Calculated properties

With r2SCAN+rVV10, we obtain for a Cr substitutional on Mo (CrMo) in hexagonal NbMoS2Se2 [P-6m2] (sublattice concentration 1/4) (remark: doubtful: the cells may differ in a second way, such as a distortion that only some of them made, so their differences needn't come from the stated change) a substitution energy of 1.15 eV.

Calculations on tetragonal Ti2Ge2SeS [P4mm] with GGA-PBE yield a theoretical highest occupied to lowest unoccupied eigenvalue gap of 0.000 eV.

With PET-OMat-S (machine-learned potential), we obtain for the (111) surface of Cr [Im-3m] (5.7 Å film) an E_surf of 3.57 J m-2. When Cr (bcc, Im-3m) is measured, the mean surface energy is 2.32 J/m² (best value, extrapolated to 0 K).

With GGA-PBE, we obtain for a (001) slab of cubic SnS2 [Fd-3m] (d_slab = 7.8 Å) a theoretical band gap of 1.02 eV. As measured, bulk SnS2 (berndtite, P-3m1) has a band gap of 2.1 eV.

With r2SCAN0, we obtain for a Zn substitutional on Li (ZnLi) (6-fold site) in rhombohedral Li2TiMoO6 [R3] (25% Zn substitution) a theoretical highest occupied to lowest unoccupied eigenvalue gap of 0.000 eV.

With RPBE+D3, we obtain for the (11-20) surface of K4BePAs [R3m] (8.5 Å film) (remark: doubtful: it includes the strain energy of another functional's geometry) an E_surf of 0.44 J m-2.

With PBE+D3(BJ), we obtain for a neutral Ta-on-W antisite (TaW) in trigonal TaWS2Se2 [P3m1] (periodic cell with 24 atoms) (remark: doubtful) a density of states N(E) averaged over approximately EF ± 0.4 eV of 0.476 states/eV per atom.

With MACE-MPA-0 (machine-learned potential), we obtain for monoclinic HfZrTi2O8 [Pm] (remark: doubtful: the cell and its end members may not have kept one structure) an alloy formation enthalpy from the P21/m parent compounds HfTiO4 and ZrTiO4 of 0.562 meV atom⁻¹.